Compound & System & Method & Remark & Transition-state energy (relative to the separated reactants) [eV] & Reverse barrier (from the adsorbed products) [eV] \\
\hline
(0001)-oriented beta-Si$_{3}$N$_{4}$ with surface concentrations of 6.0 NH$_{2}$/nm2 and 6.0 NH/nm2 & reaction N-AlEt2* + NH3 + NH3 → N-AlEt(NH2)* + C2H6 + NH3 (co-reactant's ligand exchange; following N-H* + AlEt3 → N-AlEt2* + C2H6; the grafted Al is bonded to one N and two NH2 of the surface), computational cell spanning 1.50 nm^2 & r2SCAN+rVV10 & this method missed its lab check on barriers & -0.03 & 1.14 \\